We ran r²SCAN on tetragonal uranium iron arsenide (UFeAs₂) (P4/nmm) and found that its maximum local spin magnetic moment μ_spin within a sphere is 2.94 μ_B.
We ran r²SCAN on CoGaCr4S8 (F-43m) and found that its theoretical band gap is 0.4 eV.